Within DFT-r2SCAN, rhombohedral Ti$_{3}$Al$_{4}$C$_{6}$ (R$\bar{3}$m, rhombohedral) is found to have an average partial charge on titanium by Bader partitioning of 1.81 e, an average partial charge on aluminum by Bader partitioning of 2.39 e and an average partial charge on carbon by Bader partitioning of -2.50 e.
monoclinic Li$_{4}$PdCrO$_{6}$ (C2, monoclinic) was studied in DFT-r2SCAN, where its m$_{e}$* at 10° from [10$\bar{1}$] equals 7.3 m_e, its m$_{e}$* at 10° from [101] equals 16 m_e and its conduction-band effective mass along b equals 16 m_e.